1. MgSrBaSbAs (space group Cmc21): r2SCAN+rVV10 electron effective mass along a 0.22 m_e, effective electron mass in the c direction 0.74 m_e, electron m* (∥ b) 0.93 m_e
2. Ta2NbBe9 (space group R-3m): r²SCAN Ta-site V_zz 9.46 ×10²¹ V/m², quadrupole asymmetry parameter for tantalum 0.00, absolute value of eQV_zz/h at the tantalum nucleus 725 MHz, highest NQR transition frequency for Ta 155 MHz, Nb-site V_zz -4.71 ×10²¹ V/m², quadrupole asymmetry parameter for niobium 0.00
3. InMg2LaGe (space group I4mm): r²SCAN mean atomic volume 24.4 A^3/atom
4. ScMgYS4 (space group Imma): r²SCAN Sc-site V_zz -0.73 ×10²¹ V/m², quadrupole asymmetry parameter for scandium 0.47, absolute value of eQV_zz/h at the scandium nucleus 3.87 MHz, highest NQR transition frequency for Sc 0.811 MHz
5. ZnRhMg2Sr (space group P4/mmm): r²SCAN partial DOS of Sr 4d states at E_F per eV and Sr atom 0.86, partial DOS of Rh 4d states at E_F per eV and Rh atom 0.19, partial DOS of Zn 3d states at E_F per eV and Zn atom 0.007
6. Sn2Rh3Nb (space group Imma): r²SCAN d_NN(Rh–Sn) 2.68 Å, first-neighbor distance r(Nb–Nb) 2.72 Å
7. HPOF2 (space group Pbca): r2SCAN + spin-orbit coupling magnitude of the valence-band spin splitting 0.00 meV, VB spin-splitting coefficient α 0.00 eV Å, conduction-band spin splitting 0.00 meV, conduction-band spin-splitting coefficient α 0.00 eV Å
8. Au6Y2Ca (space group P6/mmm): r²SCAN bandgap calculated with spin–orbit coupling (SOC) 0.00 eV
9. Na6Sn2Se7 (space group C2/c): HSE06 calculated minimum direct band gap 2.41 eV, bandgap calculated with spin–orbit coupling (SOC) 2.35 eV, calculated minimum vertical band gap in the presence of SOC 2.35 eV
10. Mg3Ga2Se6 (space group R3): r2SCAN+rVV10 bandgap pressure coefficient α_P 50.0 meV/GPa, calculated band-gap deformation potential dE_g/d ln V -1.85 eV, calculated V(∂E_g^dir/∂V) -1.85 eV, bulk modulus of elasticity 37.0 GPa
11. Ra2NiN2 (space group I4/mmm): r²SCAN avg. spin mag. moment per Ni (own + induced) 1.82 μB
12. InRuY2C (space group P4/mmm): r²SCAN plasma energy ħω_p 4.21 eV, rms band velocity at the Fermi level 5.05 ×10⁵ m/s, electrical resistivity times electron MFP 15.1 ×10⁻¹⁶ Ω m², lowest Drude plasma frequency 3.91 eV, largest principal plasma frequency 4.77 eV, ρ_0λ along the best axis 12.2 ×10⁻¹⁶ Ω m²